DFT results

BEEF-vdW run on Ge2HfN8Si3 (R-3m) finished: computed largest energy gap near the Fermi level = 1.127 eV, computed HOMO-LUMO energy gap ΔEHL = 1.127 eV
GGA-PBEsol run on La9CoNi2Bi3 (P-3m1) finished: formation energy from the elements = -0.45 eV/atom
GGA-PBEsol run on Fe2Ga3 (P-3m1), (0001) surface, 9.8 Å film finished: work function Φ = 4.51 eV
r²SCAN run on BaSn2Te3 (C2/c), (010) surface, 9.9 Å film finished: surface formation energy = 0.25 J/m^2
MACE-MPA-0+D3(BJ) (machine-learned potential) run on CrN2 (P-6m2), (11-20)-oriented surface, film thickness 9.4 Å finished: surface formation energy = 2.80 J/m^2
r²SCAN run on Cu2LiS2Se2Ta (P2) finished: K0 = 24 GPa
vdW-DF-cx run on KNa2Sb (Fm-3m) (remark: doubtful: it includes the strain energy of another functional's geometry) finished: formation energy from the elements = -0.51 eV/atom
N12 run on NiOZr3 (Cmcm), Ni-site Ge, substitution level 1/6 finished: ΔE_sub = -0.73 eV
HISS run on LiCrSe2 (P-3m1) finished: maximum local spin moment = 3.170 Bohr magnetons
HISS run on AlCuTe2 (Pm), isolated sheet, 2 layers thick finished: computed E_gap = 2.15 eV; vs experiment: bulk AlCuTe2 (I-42d): band gap = 2.06 eV (approximate)
r²SCAN run on AuPd2Sn (P4/mmm), neutral Au vacancy, 32-site supercell finished: average outward relaxation of the first-neighbor shell around the defect = -0.052 angstrom, greatest distance moved by any host atom = 0.107 angstrom
HSE run on Rh2Al3 (P-3m1) finished: DOS within ~0.2 eV of EF = 0.491 states/eV per atom
r²SCAN run on In4MgNi2 (R-3m) finished: DOS within ~0.2 eV of EF = 0.452 states/eV per atom
r²SCAN run on Ag2SiSeTe2 (Cmc21) finished: formation energy from the elements = -0.15 eV/atom
HSE run on MoPt3 (I4/mmm), (100) surface, 7.7 Å film finished: work function Φ = 5.38 eV
LDA run on Se4TeV (C2/m), isolated sheet, 3 layers thick finished: DOS within ~0.2 eV of EF = 0.504 states/eV per atom, spin polarization near the Fermi level = 86.62 %, maximum local spin moment = 1.190 Bohr magnetons
r²SCAN run on AgInPd2Sc4 (R-3m) finished: DOS within ~0.4 eV of EF = 0.705 states/eV per atom
GGA-PBEsol run on Sr2Sn2Bi (Cmmm), (110) surface, 4.4 Å film finished: DOS within ~0.2 eV of EF = 1.133 states/eV per atom
r²SCAN run on Ba2O2Sc2Te3 (C2/m) finished: average distance from Sc to the nearest atom = 1.882 angstrom
r2SCAN+rVV10 run on Co4Pt5Zn (P4/mmm) finished: net spin moment = 0.99 μB/atom
r²SCAN run on Au3Cd2Cu10La6Sn9 (P2), far configuration finished: DOS within ~0.4 eV of EF = 0.420 states/eV per atom
HISS run on ScInAlN3 (C2/c), (010) surface, 14.0 Å film (remark: doubtful: it includes the strain energy of another functional's geometry) finished: surface formation energy = 2.55 J/m^2
r²SCAN run on Nb3Ru4In (R-3m), Cu substituting for Ru (next to 1 In, 7 Nb and 6 Ru), 1 in 16 finished: DOS within ~0.4 eV of EF = 0.697 states/eV per atom
N12 run on Ga2MnO4 (C2/m) (remark: not the ground state) finished: net spin moment = 0.71 μB/atom